Simulation summary

formula; symmetry; functional; result
C8H16HgN6S2; C2/c, no. 15; r2SCAN+rVV10; "computed direct gap Eg^dir 3.88 eV; bandgap calculated with spin–orbit coupling (SOC) 3.83 eV"
Rb3Ca2PbF9; P-3m1, no. 164; r²SCAN; "minimum Ca–F interatomic distance 2.22 angstrom; minimum Pb–F interatomic distance 2.40 angstrom; minimum Rb–F interatomic distance 3.19 angstrom"
Cu2P3O10; P2_1/m, no. 11; r²SCAN; E_f -1.80 eV/atom
Y8BiSb3Te4; R-3m; r2SCAN+rVV10; "lightness (L*) 62; CIELAB a* (+ red, − green) -3; b* -4; metric chroma C*ab 5"